DFT results

- rhombohedral MgSc₂HfO₆ [R3̄]: DFT-PBEsol (remark: doubtful) hole effective mass (harmonic mean over directions) 2.812 m₀